First-principles data

| compound | space group | case | method | remark | electron affinity χ [eV] |
|---|---|---|---|---|---|
| diphosphorus trisulfide | Pmn2_1 | sheet, 2 monolayers | HSE06+D3 | - | 3.3 |
| strontium selenite | P2_1/m | (100) surface plane, thickness t = 4.2 Å | DFT (r2SCAN) | - | 1.3 |
| InB2P2As | P3m1 | (11-20) surface, 5.2 Å film | HISS | doubtful: this k-mesh is coarse for a metal | 4.2 |
| Ba2AuP | R-3m | (11-20) surface plane, thickness t = 18.5 Å | r2SCAN+D3(BJ) | - | 2.6 |